Simulation summary

Zn6Ni6Mg (space group Immm, no. 71) | r2SCAN | width of hyperbolic range 0.00 eV | mean interband ε2 from 800 to 2500 nm 41
Mo5W2Ta (space group I4/mmm, no. 139) | r2SCAN | interband ε2 (0.5 eV) 29 | interband ε2 (0.75 eV) 25 | interband ε2 (1 eV) 24 | interband ε2 (1.25 eV) 30 | interband ε2 (1.5 eV) 33 | interband ε2 (2 eV) 25